Simulation summary

Formula; Space group; Theory; Remark; Surface-to-bulk band gap ratio (semilocal DFT) [%]
Ca5ZnO6; C2/m, No. 12; derived from a search for surface states (r2SCAN); may differ on a face or cut of like energy; 80